{"formula": "MgV2I6", "sg": "C2/m, monoclinic", "xc": "r²SCAN+U+rVV10 shifted to the HSE06 gap", "onset of direct absorption at 1 per μm [eV]": 3.76, "calculated onset above band gap [eV]": 0.03, "onset of direct absorption at 10 per μm [eV]": 4.80, "direct absorption at 589 nm [per μm]": 0.00, "efficiency of an ideal solar cell 0.5 μm thick by direct absorption [%]": 0.3}
{"formula": "KNa2SbBr6", "sg": "R3, rhombohedral", "xc": "r²SCAN shifted to the HSE06 gap with spin–orbit coupling", "onset of direct absorption at 1 per μm [eV]": 3.69, "calculated onset above band gap [eV]": 0.02, "onset of direct absorption at 10 per μm [eV]": 3.69, "direct absorption at 589 nm [per μm]": 0.00, "efficiency of an ideal solar cell 0.5 μm thick by direct absorption [%]": 0.6}
{"formula": "dietzeite (Ca2CrO4(IO3)2·H2O)", "xc": "r²SCAN shifted to the HSE06 gap", "onset of direct absorption at 1 per μm [eV]": 4.26, "calculated onset above band gap [eV]": 0.00, "onset of direct absorption at 10 per μm [eV]": 4.35, "direct absorption at 589 nm [per μm]": 0.00, "efficiency of an ideal solar cell 0.5 μm thick by direct absorption [%]": 0.0}
{"formula": "Rb4Ce3TbS8", "sg": "R-3m", "xc": "r²SCAN+rVV10 shifted to the HSE06 gap", "remark": "4f levels left out", "onset of direct absorption at 1 per μm [eV]": 2.99, "calculated onset above band gap [eV]": 0.11, "onset of direct absorption at 10 per μm [eV]": 5.31, "direct absorption at 589 nm [per μm]": 0.00, "efficiency of an ideal solar cell 0.5 μm thick by direct absorption [%]": 4.1}
{"formula": "MgGa2Br2Cl6", "sg": "P-3, trigonal", "xc": "r²SCAN+rVV10 shifted to the HSE06 gap", "onset of direct absorption at 1 per μm [eV]": 4.89, "calculated onset above band gap [eV]": 0.30, "onset of direct absorption at 10 per μm [eV]": 6.08, "direct absorption at 589 nm [per μm]": 0.00, "efficiency of an ideal solar cell 0.5 μm thick by direct absorption [%]": 0.0}
{"formula": "NaTbF4", "sg": "I41/amd, tetragonal", "xc": "r²SCAN shifted to the HSE06 gap", "remark": "4f levels left out", "onset of direct absorption at 1 per μm [eV]": 9.63, "calculated onset above band gap [eV]": 0.41, "onset of direct absorption at 10 per μm [eV]": 10.05, "direct absorption at 589 nm [per μm]": 0.00, "efficiency of an ideal solar cell 0.5 μm thick by direct absorption [%]": 0.0}
{"formula": "KDyP4O12", "sg": "C2/c", "xc": "r²SCAN shifted to the HSE06 gap", "remark": "4f levels left out", "onset of direct absorption at 1 per μm [eV]": 8.26, "calculated onset above band gap [eV]": 0.80, "onset of direct absorption at 10 per μm [eV]": 8.95, "direct absorption at 589 nm [per μm]": 0.00, "efficiency of an ideal solar cell 0.5 μm thick by direct absorption [%]": 0.0}
{"formula": "C10H10Br2Cl6N2Sn", "sg": "P21/c, monoclinic", "xc": "r²SCAN+rVV10 shifted to the HSE06 gap", "onset of direct absorption at 1 per μm [eV]": 4.35, "calculated onset above band gap [eV]": 0.14, "onset of direct absorption at 10 per μm [eV]": 4.57, "direct absorption at 589 nm [per μm]": 0.00, "efficiency of an ideal solar cell 0.5 μm thick by direct absorption [%]": 0.0}
{"formula": "fluoborite (Mg3(BO3)F3)", "xc": "r²SCAN shifted to the HSE06 gap", "onset of direct absorption at 1 per μm [eV]": 8.36, "calculated onset above band gap [eV]": 0.77, "onset of direct absorption at 10 per μm [eV]": 9.05, "direct absorption at 589 nm [per μm]": 0.00, "efficiency of an ideal solar cell 0.5 μm thick by direct absorption [%]": 0.0}
{"formula": "BaW2O4(PO4)2", "sg": "P21/c, monoclinic", "xc": "r²SCAN shifted to the HSE06 gap", "onset of direct absorption at 1 per μm [eV]": 5.39, "calculated onset above band gap [eV]": 0.05, "onset of direct absorption at 10 per μm [eV]": 5.76, "direct absorption at 589 nm [per μm]": 0.00, "efficiency of an ideal solar cell 0.5 μm thick by direct absorption [%]": 0.0}
{"formula": "(N2H6)(AsF3)F2", "sg": "Ama2, orthorhombic", "xc": "r²SCAN+rVV10 shifted to the HSE06 gap", "onset of direct absorption at 1 per μm [eV]": 6.87, "calculated onset above band gap [eV]": 0.22, "onset of direct absorption at 10 per μm [eV]": 6.99, "direct absorption at 589 nm [per μm]": 0.00, "efficiency of an ideal solar cell 0.5 μm thick by direct absorption [%]": 0.0}
{"formula": "SrCuGaF6", "sg": "C2, monoclinic", "xc": "r²SCAN shifted to the HSE06 gap", "onset of direct absorption at 1 per μm [eV]": 3.29, "calculated onset above band gap [eV]": 0.31, "onset of direct absorption at 10 per μm [eV]": 7.04, "direct absorption at 589 nm [per μm]": 0.00, "efficiency of an ideal solar cell 0.5 μm thick by direct absorption [%]": 2.1}
{"formula": "Cs3KZn2Cl8", "sg": "P-3m1, trigonal", "xc": "r²SCAN+rVV10 shifted to the HSE06 gap", "onset of direct absorption at 1 per μm [eV]": 6.20, "calculated onset above band gap [eV]": 0.03, "onset of direct absorption at 10 per μm [eV]": 7.02, "direct absorption at 589 nm [per μm]": 0.00, "efficiency of an ideal solar cell 0.5 μm thick by direct absorption [%]": 0.0}
{"formula": "Ho(SO4)F", "sg": "Pnma, orthorhombic", "xc": "r²SCAN shifted to the HSE06 gap", "remark": "4f levels left out", "onset of direct absorption at 1 per μm [eV]": 8.29, "calculated onset above band gap [eV]": 0.06, "onset of direct absorption at 10 per μm [eV]": 8.68, "direct absorption at 589 nm [per μm]": 0.00, "efficiency of an ideal solar cell 0.5 μm thick by direct absorption [%]": 0.0}
{"formula": "RbZn2NpCl8", "sg": "R-3, rhombohedral", "xc": "r²SCAN+rVV10 shifted to the HSE06 gap", "onset of direct absorption at 1 per μm [eV]": 4.92, "calculated onset above band gap [eV]": 1.04, "onset of direct absorption at 10 per μm [eV]": 5.10, "direct absorption at 589 nm [per μm]": 0.00, "efficiency of an ideal solar cell 0.5 μm thick by direct absorption [%]": 0.0}
{"formula": "Zn2V2O7", "sg": "P-1, triclinic", "xc": "r²SCAN shifted to the HSE06 gap", "onset of direct absorption at 1 per μm [eV]": 3.80, "calculated onset above band gap [eV]": 0.13, "onset of direct absorption at 10 per μm [eV]": 3.91, "direct absorption at 589 nm [per μm]": 0.00, "efficiency of an ideal solar cell 0.5 μm thick by direct absorption [%]": 0.2}